DFT results

crystal, symmetry, system, method, remark, result
Cr2 O5 Ti1, Cmcm, for T = 300 K, r²SCAN+U, -, cubic force at classical thermal amplitudes (% of harmonic) 13; percentage share of four-phonon interactions in the scattering of heat-conducting phonons 3; coherence contribution to lattice thermal conductivity in percent 2
Sr2Pd2Al, Fdd2, -, r²SCAN, -, λ 0.43; percentage of the electron-phonon coupling constant λ from the three lowest branches 19 %; superconducting transition temperature 0.34 K; T_c (anisotropic) 0.35 K; McMillan T_c 0.40 K; Allen–Dynes T_c 0.41 K
Mo1 S3 Se1 W1, P-6m2, -, r²SCAN+rVV10, without LO-TO splitting, highest Γ-point phonon frequency 468 cm⁻¹
Be1 Cd2 O3, Cmc2₁, -, r²SCAN, -, elastic tensor component C11 204 GPa; elastic tensor component C12 113 GPa; elastic tensor component C13 102 GPa; elastic tensor component C22 200 GPa; elastic tensor component C23 117 GPa; elastic tensor component C33 181 GPa
BaMnIrO6, P312, at 300 K, r²SCAN+U, -, intragranular κ_lat along the a axis (grain size 100 nm) 4.9 W/mK; lattice thermal conductivity κ_L of an individual 100 nm crystallite along the b axis 4.9 W/mK; c-axis lattice thermal conductivity of a single 100 nm grain 2.5 W/mK
C1 Ge1 La2 O7, P-1, -, r²SCAN, -, energy above the convex hull 0.0 meV atom⁻¹; cohesive energy E_c 6.32 eV/atom; crystallographic density D_x 5.36 g/cm^3
xenotime thulium orthophosphate, -, for T = 600 K, r²SCAN, -, "κ_lat 7.8 W/mK; lattice contribution to thermal conductivity in the isotopically pure limit 7.8 W/mK; lattice thermal conductivity at a grain size of 100 nm 5.4 W/mK; phonon thermal diffusivity D_ph 2.5 mm²/s; constant-volume heat capacity 3.13 MJ/(m³ K); anharmonic linewidth/frequency (heat-capacity-weighted, %) 2.2"
Ba3Fe2O8, C2/m, -, r²SCAN+U, has imaginary modes; without LO-TO splitting, highest Γ-point phonon frequency 775 cm⁻¹
BaZn3, Pmmn, -, r²SCAN, -, plasma frequency 4.4 eV; r.m.s. band velocity at the Fermi level 0.54 ×10⁶ m/s; logarithmic average phonon frequency ω_log 8.6 meV; λ-weighted rms phonon frequency √⟨ω²⟩ 11 meV; electron-phonon coupling constant λ times mean square phonon energy 84 meV²; phonon energy at which the cumulative electron-phonon coupling λ(ω) reaches half its total 8.4 meV
MnVF5, C2/c, -, r²SCAN+U and HSE06, -, frequency ω of the strongest infrared-active mode 544 cm⁻¹; infrared intensity I_IR of the strongest IR-active phonon 808 km/mol; sum of infrared (IR) band intensities 2464 km/mol; highest polar longitudinal optical phonon frequency 707 cm⁻¹
tau-Ti₃Ni₂₀B₆, -, -, r²SCAN, without LO-TO splitting, highest Γ-point phonon frequency 571 cm⁻¹
As1 Mn1 Na1 O4, Pnma, -, r²SCAN+U and HSE06, -, high-frequency dielectric constant 2.93; lattice contribution to the permittivity ε_latt 4.46; optical refractive index 1.71; double refraction 0.015; reflectance in the transparent region below the gap 0.069; high-frequency polarizability α_∞ 8.35 Å³ per formula unit